gas-phase dissociative electron attachment e⁻ + SiCl(OMe)2 → SiCl(OMe)⁻ + OCH3 by PBE0-D3(BJ)//ωB97X-D3(BJ) (remark: not checked against measurements) → thermodynamic threshold (T = 0 K) 2.27 eV
Cr⁺ + O + 2e⁻ channel of gas-phase CrO electron ionization by PBE0-D3(BJ)//ωB97X-D3(BJ) (remark: not checked against measurements) → thermodynamic threshold (T = 0 K) 11.20 eV
gas-phase dissociative ionization e⁻ + WOCl4(OMe2) → WOCl3(OMe2) + Cl⁺ + 2 e⁻ by PBE0-D3(BJ)//ωB97X-D3(BJ) (remark: not checked against measurements) → thermodynamic threshold (T = 0 K) 15.60 eV
electron-attachment-induced dissociation of gaseous TaS into S⁻ and a neutral tantalum atom by PBE0-D3(BJ)//ωB97X-D3(BJ) (remark: not checked against measurements; includes a large, rough spin-orbit shift; a ground state's spin is unsure; an atom's spin-orbit lowering may be too small) → thermodynamic threshold (T = 0 K) 3.37 eV
gas-phase dissociative electron attachment e⁻ + InMeI → InMe⁻ + I by B2GP-PLYP-D3(BJ)//ωB97X-D3(BJ) (remark: not checked against measurements) → thermodynamic threshold (T = 0 K) 1.59 eV
gas-phase dissociative ionization e⁻ + AlHMeCl → AlHCl⁺ + CH3 + 2 e⁻ by ωB97M-V//ωB97X-D3(BJ) (remark: not checked against measurements) → thermodynamic threshold (T = 0 K) 10.93 eV
the gas-phase dissociative electron attachment e⁻ + CH2CN → CN + CH2⁻, parent molecule: cyanomethyl radical by PBE0-D3(BJ)//ωB97X-D3(BJ) (remark: not checked against measurements) → thermodynamic threshold (T = 0 K) 5.59 eV
gas-phase dissociative ionization e⁻ + Si(tBu)F2 → SiF2 + tBu⁺ + 2 e⁻ by B2GP-PLYP-D3(BJ)//ωB97X-D3(BJ) (remark: not checked against measurements) → thermodynamic threshold (T = 0 K) 8.14 eV
gas-phase dissociative electron attachment e⁻ + SbEt2 → SbEt + C2H5⁻ by ωB97M-V//ωB97X-D3(BJ) (remark: not checked against measurements) → thermodynamic threshold (T = 0 K) 2.37 eV
ion-pair production in the gas phase (e + PtH2 → PtH⁺ + H⁻ + e) by B2GP-PLYP-D3(BJ)//ωB97X-D3(BJ) (remark: not checked against measurements) → thermodynamic threshold (T = 0 K) 11.94 eV
the gas-phase dissociative ionization e⁻ + MgF(OH) → MgF⁺ + OH + 2 e⁻ by r²SCAN-D4//ωB97X-D3(BJ) (remark: not checked against measurements) → thermodynamic threshold (T = 0 K) 12.33 eV
the gas-phase dissociative electron attachment e⁻ + Al(GeH3)Cl2 → Al(GeH3)Cl + Cl⁻ by PBE0-D3(BJ)//ωB97X-D3(BJ) (remark: not checked against measurements) → thermodynamic threshold (T = 0 K) 1.33 eV
the gas-phase dissociative electron attachment e⁻ + TiOF2 → TiF2⁻ + O by B2GP-PLYP-D3(BJ)//ωB97X-D3(BJ) (remark: not checked against measurements) → thermodynamic threshold (T = 0 K) 5.95 eV
gas-phase dissociative electron attachment e⁻ + 4-MeOC6H4NH2 → C7H8NO (SMILES COc1ccc([NH])cc1) + H⁻, parent molecule: 4-methoxyaniline by PBE0-D3(BJ)//ωB97X-D3(BJ) (remark: not checked against measurements) → thermodynamic threshold (T = 0 K) 3.03 eV
the gas-phase ion-pair formation e⁻ + TiMeF → TiMe⁺ + F⁻ + e⁻ by CCSD(T)//ωB97X-D3(BJ) (remark: not checked against measurements) → thermodynamic threshold (T = 0 K) 9.59 eV
formation of the Co(CO)⁺/SiCl3⁻ ion pair in electron collisions with free Co(SiCl3)(CO) molecules by ωB97M-V//ωB97X-D3(BJ) (remark: not checked against measurements) → thermodynamic threshold (T = 0 K) 6.71 eV
gas-phase ion-pair formation e⁻ + TaCl3(NMe2) → TaCl3⁺ + NMe2⁻ + e⁻ by B2GP-PLYP-D3(BJ)//ωB97X-D3(BJ) (remark: not checked against measurements) → thermodynamic threshold (T = 0 K) 10.99 eV
formation of rearranged Zn(O2CH)⁻ and neutral O2CH by DEA to gaseous Zn(O2CH)2 by r²SCAN-D4//ωB97X-D3(BJ) (remark: not checked against measurements) → thermodynamic threshold (T = 0 K) 2.34 eV
capture of a free electron by vapor-phase CoH(CO) with dissociation to CoH⁻ + CO by CCSD(T)//ωB97X-D3(BJ) (remark: not checked against measurements; a ground state's spin is unsure) → thermodynamic threshold (T = 0 K) 0.94 eV
ionizing collision of an electron with a free ZnHBr molecule producing ZnBr + H⁺ + 2e by r²SCAN-D4//ωB97X-D3(BJ) (remark: not checked against measurements) → thermodynamic threshold (T = 0 K) 16.88 eV
the gas-phase dissociative electron attachment e⁻ + SnCl(NH2) → Sn(NH2)⁻ + Cl by ωB97M-V//ωB97X-D3(BJ) (remark: not checked against measurements) → thermodynamic threshold (T = 0 K) 3.59 eV
ionizing collision of an electron with a free CHCl2Br molecule producing CHClBr + Cl⁺ + 2e by ωB97M-V//ωB97X-D3(BJ) → thermodynamic threshold (T = 0 K) 16.17 eV
H atom elimination from RuHF3 upon gas-phase electron capture to leave the RuF3⁻ anion by ωB97M-V//ωB97X-D3(BJ) (remark: not checked against measurements; a ground state's spin is unsure) → thermodynamic threshold (T = 0 K) -0.68 eV
ionizing collision of an electron with a free MoOClBr molecule producing MoClBr + O⁺ + 2e by r²SCAN-D4//ωB97X-D3(BJ) (remark: not checked against measurements) → thermodynamic threshold (T = 0 K) 20.45 eV